First-principles data

Formula	Symmetry	Theory	Elastic Debye temperature θD [K]
orthorhombic Ba4SeTe3	Cmmm	PBEsol	183.7
orthorhombic SrAl2S2Se2	Cccm	r2SCAN	292.0
Cs4KCuBi2	R-3m	PET-OMat-S (machine-learned potential)	79.32
orthorhombic Ca2GeO4	Fddd	HSE06	487.8
monoclinic Hf2Zr2N3	C2/m	PBEsol	474.7
rhombohedral ZrTiV3Ir	R3m	PET-MAD-S 1.6 (machine-learned potential)	332.7
Mg2Au3AgHg3	Cm	MACE-MPA-0 (machine-learned potential)	125.5
monoclinic CsTiTe2	C2/c	HSE06	108.3
hexagonal SrPtGa	P-6m2	PBEsol	178.7
orthorhombic Pd3Au2Mg	Cmmm	PET-OMat-S (machine-learned potential)	207.7
Cu2Sn2As3Sb	C2	PET-OMat-S (machine-learned potential)	168.6
Y6Rh5Pd	Cmmm	PBEsol	258.5